Simulation summary

When a surface Rh atom (bonded to H and 9 Rh, and to 2 B of the adsorbate; 0.1 Å above the adsorbate-free surface's top heavy atom) beside reacted B2H6 (split into B2H5 (on Rh) and H (on Rh)) on clean Rh(111) surface (θ = 1.01 nm⁻²) is calculated with r2SCAN ΔSCF on r2SCAN+rVV10 geometries (remark: its lab check passed, but had no case like this; other products may be lower), the Rh 3d5/2 core-level binding energy (CLBE, Fermi-level reference, aligned to one measured peak) is 307.39 eV, the rhodium 3d5/2 core-electron binding energy shift (ΔCEBE) from the same level in the substrate is 0.17 eV, the initial-state Rh 3d5/2 chemical shift referenced to the substrate signal is -0.16 eV and the relaxation contribution to the Rh 3d5/2 chemical shift with respect to the substrate peak is 0.33 eV.